DFT results

Calculations on Mg2Ni3Al9 (C2/c, No. 15) with r2SCAN yield a field gradient Vzz (Mg) of -0.21 ×10²¹ V/m², a field gradient's asymmetry (Mg) of 0.91, a quadrupole coupling size (Mg) of 1.01 MHz and a highest NQR line (Mg) of 0.272 MHz.